Computed values

[r²SCAN] beta-NiMn, +1.5% uniaxial strain along [111] (remark: without LO-TO splitting): highest optical phonon frequency at Γ = 263 1/cm
[SevenNet-0 (machine-learned potential)] ordered ScAl0.5In0.5 (space group Fm-3m), on the lattice of Sc2ZnIn (remark: without LO-TO splitting): highest optical phonon frequency at Γ = 169 1/cm
[GGA-PBEsol] NbWC (space group P3m1) (remark: without LO-TO splitting): highest optical phonon frequency at Γ = 668 1/cm
[GGA-PBEsol] SrAs2 (space group P21/m) (remark: without LO-TO splitting): highest optical phonon frequency at Γ = 231 1/cm
[GGA-PBEsol] Mg2Hg2S3Se (space group R3m), -3% biaxial strain in the (11-20) plane, other dimensions held (remark: without LO-TO splitting): highest optical phonon frequency at Γ = 376 1/cm
[GGA-PBEsol] Ga2MoWO8F2 (space group P-4m2), +1.6% uniaxial strain along [100], other dimensions held (remark: without LO-TO splitting): highest optical phonon frequency at Γ = 991 1/cm
[PET-OMat-S (machine-learned potential)] ordered Cs0.5Rb0.5HS (space group Pm), +1.5% biaxial strain in the (100) plane (remark: without LO-TO splitting): highest optical phonon frequency at Γ = 2601 1/cm
[r²SCAN] SrMgCu2Ag2 (space group P-3m1), on the lattice of SrMgCu2Zn2 (remark: without LO-TO splitting): highest optical phonon frequency at Γ = 238 1/cm